Calculated properties

HSE06@PBE predicts that a (010)-oriented surface of orthorhombic lead(II) chloride (9.0 Å film) has a calculated band gap of 4.5 eV. Experimentally, bulk PbCl2 (orthorhombic, Pnma) has a band gap of 4.88 eV (298 K).
HSE06@PBE predicts that 1T-HfSe2 in P-3m1 has a calculated band gap of 1.0 eV. Experiment gives it a band gap of 1.13 eV (n-type).
HSE06@PBE gives a free-standing 2D crystal of BN (boron nitride) in Fmm2, orthorhombic (4 layers) a calculated band gap of 4.9 eV. In experiments on BN (hexagonal, P63/mmc), the band gap is 5.9 eV (monolayer, 298 K, approximate value).
r2SCAN+rVV10 predicts that ordered Hf₀.₂₅Zr₀.₅Ti₀.₂₅Se₂ in P2/m, monoclinic has a calculated band gap of 0.3 eV.